Computed values

Q: What does r2SCAN, from the Fermi surface give for Fe1 H1 (space group F-43m, #216)?
A: The mean plasma energy ħω_p is 5.46 eV.

Task: estimate the r2SCAN+rVV10, from the Fermi surface result for Ba1 Ge4 Sn2 (space group Cmcm, #63).
Answer: mean plasma energy ħω_p 3.82 eV

Task: estimate the r2SCAN, from the Fermi surface result for Pa5 Si3 (space group P6<sub>3</sub>/mcm, #193).
Answer: mean plasma energy ħω_p 2.35 eV

Q: What does r2SCAN, from the Fermi surface give for Be1 Se2 Ta2 (space group P-3m1, #164)?
A: The mean plasma energy ħω_p is 2.72 eV.

Task: estimate the r2SCAN+rVV10, from the Fermi surface result for Ga1 Rh1 Th1 (space group P-62m, #189).
Answer: mean plasma energy ħω_p 3.29 eV

Task: estimate the r2SCAN+rVV10, from the Fermi surface result for Cs6AgPb8 (space group R-3).
Answer: mean plasma energy ħω_p 1.42 eV

Task: estimate the r2SCAN, from the Fermi surface result for Ca1 Cu1 I1 (space group P-3m1, #164).
Answer: mean plasma energy ħω_p 2.95 eV

Task: estimate the r2SCAN, from the Fermi surface result for Ba5 Ge2 Tl1 (space group I4/mcm, #140).
Answer: mean plasma energy ħω_p 1.23 eV